Simulation summary

Q: What does r2SCAN give for Zn2SnO4 (P4122), with 6.25% of Zn replaced by Ta (1.5 × 10^21 cm^-3) (neutral dopant in a periodic supercell, site coordinated by 6 O, undoped r2SCAN lattice parameters, site symmetry 1, without SOC) (remark: not checked against measurements; its carriers are neither clearly free nor bound)?
A: The centroid of the lowest majority-spin Ta d-derived conduction-band level above the VBM is 3.12 eV, the bottom of the lowest majority-spin Ta d level in the conduction band, above the valence band edge is 3.07 eV, the top of the lowest Ta d level in the majority-spin channel of the conduction band above the valence band maximum is 3.22 eV, the lowest majority-spin Ta d-level occupancy in the CB is 72 % and the Ta character of the lowest majority spin Ta d-derived conduction-band level is 68 %.